Calculations on cubic TiVRe2 [Fm-3m] with GGA-PBEsol yield a computed band gap of 0.00 eV. Calculations on monoclinic Y3AgCuAuTe6 [Cm] with phonons at Γ and the response to a field (r2SCAN) yield a static permittivity, as AMSET was given it of 16.4 and a polar phonon's effective energy of 16 meV.